Calculated properties

Q: What does PET-OMat-S (machine-learned potential) give for orthorhombic Cr3Fe in Cmcm?
A: The energy of formation is 0.10 eV/atom.

Q: What does r2SCAN+D3(BJ) give for trigonal MgAl2PbO6 in P-3m1?
A: The volume is 11.3 Å³/atom.

Q: What does SG4 give for monoclinic Zr2InTe4 in P2/m?
A: The density of states within about 0.2 eV of the Fermi level is 0.463 states/eV per atom.

Q: What does GGA-PBEsol give for tetragonal YCrPd6 in P4/mmm (remark: not the ground state)?
A: The lowest optical phonon at the zone centre (negative if imaginary) is 100.2 cm⁻¹.

Q: What does TM give for a two-dimensional structure of americium oxybromide (AmOBr) (remark: doubtful)?
A: The work function is 5.15 eV.

Task: estimate the MACE-MPA-0 (machine-learned potential) result for monoclinic Zn2SSe in Cm.
Answer: volume 22.0 Å³/atom

Q: What does GGA-PBEsol give for In2WBr6 in Fm-3m?
A: The lowest optical phonon at the zone centre (negative if imaginary) is -32.25 cm⁻¹.

Q: What does r²SCAN give for Ca3FeRuO8 in R3m (on the lattice of Ba3FeRuO8)?
A: The net moment is 0.46 μB/atom.

Q: What does HSE give for cubic Ba2ZrPdO6 in Fm-3m?
A: The volume is 13.6 Å³/atom.

Task: estimate the GGA-PBEsol result for Sr4Tl2Ge2BiAs in Pm.
Answer: mean distance from the Tl site to its 3 nearest neighbours 2.832 Å

Task: estimate the GGA-PBEsol result for orthorhombic Mn4FeNi3 in Pmmm (ε_[010] = -1%, uniaxial).
Answer: volume 11.5 Å³/atom

Q: What does rVV10 give for rhombohedral CAl4Cl6O in R3m (pressure: 1 GPa)?
A: The volume is 24.5 Å³/atom.

Task: estimate the OFR2 result for orthorhombic LaRu2CP in Cmcm.
Answer: density of states within about 0.2 eV of the Fermi level 0.352 states/eV per atom

Task: estimate the SCC-DFTB+LJ (tight binding) result for C28H30O2S2 in P-1 (at 4 GPa) (remark: doubtful).
Answer: mean electron mass 8.20 m_e

Task: estimate the GGA-PBEsol result for orthorhombic Ca4AgAuO6 in Cmcm (pressure: 20 GPa) (remark: doubtful).
Answer: hole mass (harmonic mean over directions) 0.684 m_e

Task: estimate the GGA-PBEsol result for Ruddlesden-Popper Ba2SnO4 in I4/mmm (+2% uniaxial strain along [110]) (remark: doubtful).
Answer: hole mass (harmonic mean over directions) 1.766 m_e

Task: estimate the GGA-PBEsol result for HfPd in P4/nmm (+1.5% biaxial strain in the (110) plane).
Answer: volume 18.0 Å³/atom

Task: estimate the LDA result for monoclinic Pb3Sb2O8 in C2/m (remark: doubtful: it includes the strain energy of another functional's geometry).
Answer: energy of formation -1.43 eV/atom

Task: estimate the PBEsol+D3(BJ) result for monoclinic InAlCl6 in C2.
Answer: onset of strong absorption (10 per μm) 4.191 eV, reflectance at 589 nm 11.69 %, refractive index at 589 nm 2.039, extinction coefficient at 589 nm 0.000, refractive index at 193 nm 2.419 and extinction coefficient at 193 nm 0.432

Task: estimate the GGA-PBEsol result for tetragonal NbRu in P4/nmm (remark: doubtful).
Answer: mean Fermi velocity 2.659 10⁵ m/s

Task: estimate the HSE result for monoclinic Li4YSc3Te8 in C2/m.
Answer: volume 26.2 Å³/atom

Q: What does r2SCAN+D3(BJ) give for cubic krypton (Kr) in Fm-3m?
A: The volume is 46.3 Å³/atom.

Q: What does HSE give for rhombohedral Zr3TaNb8 in R3m (+1% biaxial strain parallel to (10-10))?
A: The calculated band gap is 0.00 eV.

Q: What does HSE give for monoclinic Rb2ScSbS4 in P2/m?
A: The energy of formation is -1.28 eV/atom.